[phonons alone in r2SCAN, at 300 K] HfNbBi2 [Amm2, orthorhombic]: electronic mean free path ℓ at room temperature calculated with r²SCAN = 4.8 nm
[rev-vdW-DF2] copper disulfide [P-42_1m, tetragonal]: enthalpy of formation = -0.1 eV per atom
[DFT (r2SCAN)] Ni3Be2Si [P-3m1, trigonal], (10-12) slab, nonmagnetic calculation: workfunction = 5.1 eV
[r2SCAN+rVV10] PbPtS3 [Pnma]: net magnetization = 0.0 μ_B/atom